Calculated properties

tetragonal MgYPt$_2$ (P4/mmm, No. 123), (110) surface plane, 9.8 Å film by HSE12+SOC → density of states N(E) averaged over approximately E$_F$ ± 0.2 eV 0.258 states/eV per atom
tetragonal CaPt$_3$B (P4mm, No. 99), O$_{\mathrm{B}}$, 1 in 8 by HSE06 hybrid DFT → density of states N(E) averaged over approximately E$_F$ ± 0.4 eV 0.256 states/eV per atom
trigonal CsCdTlCl$_6$ (P312, No. 149), (11-20) surface plane, 6.8 Å film by r²SCAN+D3(BJ)-ATM → theoretical band gap 2.48 eV
RhPd2In6 (P-3m1) by HSE06 hybrid DFT → density of states N(E) averaged over approximately E$_F$ ± 0.2 eV 0.355 states/eV per atom
orthorhombic MgCoAs (Pnma, No. 62) by DFT (PBEsol) → mean atomic volume 14.3 Å3/atom
cubic RuPdGa$_2$ (Fm-3m, No. 225), (110) surface plane, 6.4 Å film by DFT-LDA (remark: doubtful: it includes the strain energy of another functional's geometry) → surface energy per unit area 1.59 J/m2
tetragonal LaRh$_2$Si$_2$N (I4/mmm, No. 139) by PET-OMat-S (machine-learned potential) → bulk modulus K 158 GPa
CsAu2As (Cmcm) by PBEsol0 → theoretical band gap 2.17 eV
orthorhombic ordered Cd$_{0.5}$Zn$_{0.5}$O (Pna2$_1$, No. 33) by DFT (PBEsol) → mean atomic volume 13.7 Å3/atom
trigonal CdZn$_2$Te$_3$ (P3m1, No. 156), Br$_{\mathrm{Te}}$ (site 1 of 6), 1 in 18 by HSE06 hybrid DFT → theoretical widest band gap in the vicinity of the Fermi level 1.324 eV, theoretical highest occupied to lowest unoccupied eigenvalue gap 0.000 eV
CaMgGa2 (Fm-3m) by DFT (PBEsol) → longitudinal sound velocity v$_l$ (polycrystalline) 4.447 km s⁻¹, S-wave velocity of the polycrystalline material 2.523 km s⁻¹, Debye temperature from elastic constants 303.6 K
Hf3Co8Cu (R3m), neutral Co vacancy (site 4 of 4), 36-atom cell, from the pure elements by MACE-MPA-0 (machine-learned potential) → formation energy E$_f$ 1.58 eV
monoclinic Mg$_2$ZrO$_4$ (C2/m, No. 12), (010) surface plane, 6.6 Å film by HISS+SOC → valence band maximum below the vacuum level 6.77 eV
PbO2 (Pnma), (001) surface, 14.1 Å film by BEEF-vdW (remark: doubtful: the cells may differ in a second way, such as a distortion that only some of them made, so their differences needn't come from the stated change) → valence band maximum below the vacuum level 8.14 eV
trigonal MgAgCl$_3$ (P-31m, No. 162), (10-10) surface plane, 5.7 Å film by N12 → EA 3.71 eV
hexagonal Zn$_3$S$_2$Se (P6$_3$mc, No. 186), Cd$_{\mathrm{Zn}}$ (next to 3 S and 1 Se), 1 in 24 by r2SCAN meta-GGA → substitution energy 0.37 eV